Calculated properties

crystal; system; theory; remark; size of the quadrupole coupling C_Q of ⁶⁷Zn (mean over 7 sites where that is Zn) [MHz]; size of the quadrupole coupling C_Q of ⁶⁷Zn (lowest of 7 sites where that is Zn) [MHz]; size of the quadrupole coupling C_Q of ⁶⁷Zn (highest of 7 sites where that is Zn) [MHz]; scatter (1σ) of the size of the quadrupole coupling C_Q of ⁶⁷Zn (over 7 sites where that is Zn) [MHz]
InGaZnO4 quenched into the amorphous state at 270 K ps⁻¹; "nearest metal to an H on metal at an O vacancy holding one H (charge -1; with two electrons trapped on metals)"; HSE06 on r2SCAN geometries; "such values missed their lab check; a learned potential made the glass; most sites may ionize in a larger cell; most sites include a lasting rearrangement of the glass; most sites are probably less stable than at charge +1"; 26.2; 17.4; 44.4; 10.1